First-principles data

| compound | method | remark | Rh-Cl distance in the transition state (breaking bond) [Å] | Cl-Al distance in the transition state (forming bond) [Å] | magnitude of the transition state's imaginary frequency (rigid slab) [cm-1] | net Bader charge on the adsorbate in the transition state [e] | zero-point correction to the forward barrier [eV] |
|---|---|---|---|---|---|---|---|
| the reaction RhCl(CO)2* + AlH3* → AlH3Cl* + Rh(CO)2* on Rh(111) | rev-vdW-DF2 | - | 2.73 | 3.10 | 79 | 0.02 | -0.03 |
| RhCl(CO)2* + AlI2* → Rh(CO)2* + AlClI2* step on the (110) surface of RhAl with mixed Al/Rh termination | rev-vdW-DF2 | close to its periodic image, so may depend on the cell's size | 2.73 | 3.62 | 77 | -0.61 | -0.01 |